DFT results

Crystal  System  Theory  Remark  Average Born effective charge of Nb along the a axis [e]  Site-averaged b-axis Born effective charge of niobium [e]  Average c-axis Born charge of niobium [e]  Average Born effective charge of Y along the a axis [e]  Site-averaged b-axis Born effective charge of yttrium [e]  Average c-axis Born charge of yttrium [e]
perovskite BaZrO3 supercell of 8 formula units with 1 Zr replaced by Y and another 1 by Nb  lowest arrangement found, stress-free, space group P4/m, pseudocubic axes a ≤ b ≤ c  PBEsol on r2SCAN+rVV10 geometries  not checked against measurements  7.38  7.38  6.84  4.62  4.62  4.73